{"compound": "bare Mo(110)", "system": "surface Mo atom (bonded to 10 Mo, and to 2 N of the adsorbate; level with the adsorbate-free surface's top heavy atom; one of 2 alike) beside reacted N2O (split into N2 (on Mo) and O (on Mo)), coverage 0.89 per nm²", "method": "r2SCAN ΔSCF on r2SCAN+rVV10 geometries", "remark": "other products may be lower", "core-level Mo 3d5/2 binding energy (from the Fermi level, calibrated to one measured line) [eV]": 227.86, "core-level Mo 3d5/2 binding-energy shift (relative to the substrate's own line) [eV]": -0.04, "initial-state part of the Mo 3d5/2 shift (relative to the substrate's own line) [eV]": 0.15, "final-state (screening) part of the Mo 3d5/2 shift (relative to the substrate's own line) [eV]": -0.19}
{"compound": "clean copper (111) surface", "system": "reaction [C4H9S]* + Hf(NMe2)4 → NMe2* + [C4H9S]Hf(NMe2)3 (Hf(NMe2)4 = tetrakis(dimethylamido)hafnium) at a full inhibitor layer of butanethiol (bound by BuSH → C4H9S* + ½ H2; 6.1 per nm²), 10 Pa gas pressure, 1.48 nm² cell", "method": "transition-state theory on r2SCAN+rVV10", "remark": "not checked against measurements; a surface atom is drawn up, over an unknown barrier; an inhibitor lifts off the surface, over an unknown barrier; from a constrained structure, not a true saddle; includes a rearrangement of the surface; the final products' energy is unknown; the top may be a constrained point on the way into the layer; with estimated vibrations", "log10 of the net rate per site in s⁻¹, ignoring competing reactions (150 °C)": -42.2, "log10 of the net rate per site in s⁻¹, ignoring competing reactions (250 °C)": -35.2, "log10 of the net rate per site in s⁻¹, ignoring competing reactions (350 °C)": -30.4}
{"compound": "amorphous indium-zinc oxide (1:1 In:Zn)", "system": "O atom (neighbours Zn at 1.95 Å (which has 4 O), Zn at 2.01 Å (4 O), In at 2.23 Å (4 O), In at 2.30 Å (7 O); 2.72 Å from the defect) at an O vacancy (charge +1; the missing O was bonded to 1 In and 3 Zn; nearest metals In at 1.7 Å, Zn at 2.2 Å, Zn at 2.4 Å, Zn at 2.9 Å and Zn at 3.3 Å)", "method": "LAK on r2SCAN geometries", "remark": "a learned potential made the glass; it may ionize in a larger cell; this form is never the stable one in HSE06", "net s spin on the atom (in its PAW sphere) [electrons]": 0.005, "net p spin on the atom (in its PAW sphere) [electrons]": 0.060}
{"compound": "a-In–Ga–Zn–O with cation ratio In:Ga:Zn = 5:1:6", "system": "O atom (bonded to 1 In and 2 Zn; 3.16 Å from the defect) at interstitial H (charge -1; as a hydroxyl; nearest metals Zn at 2.5 Å, In at 2.6 Å, In at 2.6 Å, Ga at 2.7 Å and Zn at 2.9 Å)", "method": "r2SCAN meta-GGA", "remark": "such values missed their lab check; a learned potential made the glass; it may ionize in a larger cell; metals trap two of the electrons, and in HSE06 such forms are almost never as stable as charge +1", "quadrupole coupling C_Q of ¹⁷O [MHz]": 5.29, "field-gradient asymmetry η": 0.13}
{"compound": "a-InGaZnO₄ obtained at a quenching rate of 3 K ps⁻¹", "system": "O atom (bonded to 2 In, 1 Ga and 1 Zn; to 1 In, 1 Ga and 1 Zn without the defect; 3.56 Å from the defect) at interstitial H (charge +1; as a hydroxyl; nearest metals Zn at 2.5 Å, Zn at 2.6 Å, In at 2.7 Å, Zn at 2.9 Å and Zn at 3.0 Å)", "method": "r2SCAN meta-GGA", "remark": "not checked against measurements; a learned potential made the glass; without the cell's charged background, about 0.2 eV higher per unit of positive charge; with the core hole its sign may differ", "initial-state O 1s binding-energy shift (relative to its element's mean in the defect-free film) [eV]": 0.14, "initial-state O 1s binding-energy shift (relative to the same atom without the defect) [eV]": 0.09}
{"compound": "amorphous SiO2 with 4.1 OH per nm²", "system": "reaction O-H* + RuCpEt(CO)2 → O-Ru(C5H5)(CO)2* + C2H6 (RuCpEt(CO)2 = dicarbonyl(cyclopentadienyl)(ethyl)ruthenium), 1.45 nm² cell", "method": "HSE06-D3(BJ)//r2SCAN+rVV10", "remark": "r2SCAN+rVV10 missed its lab check on barriers; an approximate top, which may be no true saddle; one patch of a glass that a learned potential made; the slab has a lower form", "activation barrier (from the adsorbed state) [eV]": 1.22, "transition-state energy (relative to the separated reactants) [eV]": 0.06}
{"compound": "gaseous CoCl", "system": "name: cobalt monochloride", "method": "ωB97X-D3(BJ)", "Hirshfeld charge on the Co atom [e]": 0.31, "Hirshfeld charge on the Cl atom [e]": -0.31, "Hirshfeld spin population on the Co atom": 1.94, "Hirshfeld spin population on the Cl atom": 0.06}
{"compound": "InGaZnO4 (R3m) with Nb on 11.1% of the In sites (1.4×10²¹ cm⁻³)", "system": "crystal with Ga and Zn in separate layers, periodic array of neutral dopants, at the undoped r2SCAN lattice, site symmetry m, no spin-orbit coupling", "method": "r2SCAN meta-GGA", "remark": "not checked against measurements; another form is close in energy, and other methods may prefer it", "shift of the valence band edge on doping (aligned at the host's cores) [eV]": 0.024, "spectral weight kept by the valence band edge [%]": 99, "share of the valence band edge on Nb [%]": 0.1, "spin splitting of the valence band edge (minority minus majority) [eV]": 0.001, "shift of the conduction band edge on doping (aligned at the host's cores) [eV]": 0.049, "spectral weight kept by the conduction band edge [%]": 93}
{"compound": "RuO₄ on fluorinated α-Al₂O₃(0001) with 15.3 bridging F/nm²", "system": "molecular adsorption, coverage 0.73 nm⁻²", "method": "RPA@PBEsol//r2SCAN+rVV10", "remark": "not checked against measurements", "adsorption energy (negative if bound) [eV]": -0.21}
{"compound": "clean MgO(100) surface", "system": "C atom (bonded to 3 H and N; one of 4 alike) of intact adsorbed Zr(NEtMe)4, adsorbed at an areal density of 0.71/nm²", "method": "r2SCAN ΔSCF on r2SCAN+rVV10 geometries", "remark": "its lab check passed, but had no case like this", "core-level C 1s binding energy (from the vacuum level of the adsorbate-free surface, calibrated to one measured line) [eV]": 289.95}
{"compound": "isolated system of one neutral sulfur atom and one neutral barium atom", "system": "lowest electronic state found, relative to the separated-atom limit", "method": "scalar-relativistic Hartree-Fock", "remark": "not checked against measurements", "interaction energy (0.25 Å apart) [eV]": 9243.3, "interaction energy (0.3 Å apart) [eV]": 6131.5, "interaction energy (0.35 Å apart) [eV]": 4132.3, "interaction energy (0.4 Å apart) [eV]": 2899.7, "interaction energy (0.45 Å apart) [eV]": 2112.3, "interaction energy (0.5 Å apart) [eV]": 1586.7}
{"compound": "(OH + H)/Si(100)-(2×1) (one pair per dimer, all OH on one side of the row)", "system": "surface Si atom (bonded to H and 2 Si, and to C of the adsorbate; 1.4 Å below the adsorbate-free surface's top heavy atom) beside reacted acetic acid (inserted into a surface Si-Si bond), adsorbed at an areal density of 0.85/nm²", "method": "r2SCAN+rVV10", "remark": "other products may be lower", "bond length Si-H [Å]": 1.49, "shortest bond length Si-Si [Å]": 2.34, "longest bond length Si-Si [Å]": 2.36, "bond length Si-C (to the adsorbate) [Å]": 1.95}
{"compound": "HfO₂ in the polar orthorhombic phase (space group Pca2_1, No. 29) with uncompensated V_O on 1.56% of O sites", "system": "film orientation: (001), biaxial strain: +2%, cell: Hf₃₂O₆₃", "method": "r2SCAN meta-GGA", "remark": "not checked against measurements", "lattice constant a [Å]": 5.349, "lattice constant b [Å]": 5.130, "lattice constant c [Å]": 4.996}
{"compound": "Ir", "space_group": "Fm3̄m, cubic", "system": "interstitial S (Sᵢ) diffusion", "method": "RPBE on rescaled r2SCAN geometries", "remark": "not checked against measurements; the small cell strains the interstitial, raising its energy; the small cell strains the saddle, raising its energy", "migration barrier for diffusion in three dimensions (without zero-point energy) [eV]": 1.83, "migration barrier for diffusion in three dimensions (with zero-point energy from r2SCAN) [eV]": 1.82}
{"compound": "rhombohedral YOF", "space_group": "R-3m", "system": "interstitial Ru", "method": "DD-RSH-CAM", "remark": "a lower state may be missing; this method missed its lab check on levels", "zero phonon line (hole capture at charge +1) [eV]": 5.17, "relaxation energy (hole capture at charge +1) [eV]": 1.67, "mean phonon energy (hole capture at charge +1) [meV]": 56, "lower bound on the Huang Rhys factor (hole capture at charge +1)": 29.6, "classical barrier to nonradiative capture (hole capture at charge +1) [eV]": 1.83, "emission peak if radiative (hole capture at charge +1) [eV]": 3.50}
{"compound": "EtCpH adsorbed on Si-terminated CoSi2(111)", "system": "EtCpH: 1-ethylcyclopentadiene", "method": "detailed balance with unit sticking on r2SCAN+rVV10//rev-vdW-DF2", "remark": "the same calculation in rev-vdW-DF2 missed its lab check on binding energies", "log10 of the desorption rate constant in s⁻¹ (200 °C)": 4.3, "log10 of the desorption rate constant in s⁻¹ (300 °C)": 6.9, "log10 of the desorption rate constant in s⁻¹ (400 °C)": 8.7}